DFT results

Al$_{2}$La (space group Fd$\bar{3}$m, No. 227), La_Al antisite paired with an Al interstitial, energetically most favorable configuration among those sampled by PBEsol + dilute-defect thermodynamics (remark: not checked against measurements) => E$_{f}$^eff (300 °C, stoichiometric) 4.24 eV, effective defect formation energy E$_{f}$,eff from the local Arrhenius slope of concentration at 300 °C, off-stoichiometric with 0.2 at.% excess Al 5.23 eV, effective defect formation energy E$_{f}$,eff from the local Arrhenius slope of concentration at 300 °C, off-stoichiometric with 0.2 at.% excess La 2.94 eV
gaseous V(CF3)Cl3, name: trichloro(trifluoromethyl)vanadium by ωB97M-V without VV10//ωB97X-D3(BJ) (remark: not checked against measurements) => mean static electronic polarizability ⟨α⟩ 14.8 Å³